DFT results

Formula & Symmetry & System & Functional & Remark & d_min(Pt–N), q = +4 [Å] & d_min(Pt–N), q = +1 [Å] & d_min(Pt–N), q = 0 [Å] & d_min(Pt–N), q = -2 [Å] \\
\hline
ScAl7N8 (scandium aluminum nitride) & No. 8 & platinum at an interstitial site (Pt_{i}), chemically ordered alloy & r²SCAN & this charge state isn't settled & 2.03 & 1.90 & 2.00 & 2.15 \\